Calculated properties

Al2PSb (I-42d), (110) surface, 10.3 Å film / hybrid DFT (HSE06) / surface energy per unit area: 0.8 J m⁻²
Li2NiCuO4 (P2/m), neutral Li interstitial, 32-atom cell / DFT-LDA / D(E) averaged from about 0.4 eV below to about 0.4 eV above E_F: 0.251 states/eV per atom
La3Bi7, thin film exposing the (010) face, about 13 Å thick / BEEF-vdW / electron work function: 3.7 eV
CoAl6Si2 (#157) / SCAN+rVV10 / D(E) averaged from about 0.4 eV below to about 0.4 eV above E_F: 0.245 states/eV per atom
Ca8N4Se (#119) / DFT (PBEsol) / calculated widest gap in the density of states around E_F: 0.681 eV / calculated energy separation between the highest filled and lowest empty states: 0.681 eV
In5N3P2 (R3m) / r²SCAN+SOC / D(E) averaged from about 0.4 eV below to about 0.4 eV above E_F: 0.075 states/eV per atom
Ba2CoZnN (#123) / DFT (PBEsol) / D(E) averaged from about 0.4 eV below to about 0.4 eV above E_F: 0.613 states/eV per atom
LaPtAuAl2 (P4/nmm), (100) surface, 6.6 Å film / GAM / electron work function: 3.6 eV
Mg3Nb6O11 (#164), titanium-on-niobium substitution, 1 in 12 / hybrid DFT (HSE06) (remark: doubtful: it includes the strain energy of another functional's geometry) / substitution energy E_sub: -0.4 eV
Ru3RhCo3(11-20) surface (#160), 6.5 Å film / DFT (PBEsol) / average nearest-neighbor distance: 2.431 Å / height difference between the highest and lowest nuclei in the film: 5.222 Å / shortest interatomic distance d_min: 2.330 Å
GdZnAsO (#129), neutral zinc vacancy defect, 32-atom cell / DFT (r2SCAN) (remark: doubtful) / total magnetization of the cell: 55.78 μB / maximum local spin moment: 6.914 μB
Co3Zn (#187) / hybrid DFT (HSE06) / heat of formation: -0.1 eV per atom
Ir3Rh5Co8 (P3m1), Fe substituting for Co (site 8 of 8), 4.17% Fe / DFT (PBEsol) / a-axis lattice constant: 2.624 Å / lattice parameter c: 33.17 Å / average distance from the impurity site to the 12 nearest atoms: 2.578 Å / change in cell volume per atom: 0.130 %
Cu2GeS3 (Imm2) / MACE-MPA-0 (machine-learned potential) / heat of formation: -0.3 eV per atom [expt.: Cu2GeS3 (Cc): formation enthalpy = -213.7 kJ/mol (298 K, EMF)]
CuAgZnZrSe4 (#5) / SG4 / median optical excitation energy: 3.497 eV / alloy formation enthalpy from the Fmm2 parent compounds Cu2ZnZrSe4 and Ag2ZnZrSe4: -1.303 meV per atom
Li8Rh4AlGa3 (P-43m) / DFT (PBEsol) / reflectance at 589 nm: 67.93 % / optical constant n at 589 nm: 1.631 / imaginary refractive index (589 nm): 3.663 / imaginary refractive index (193 nm): 1.113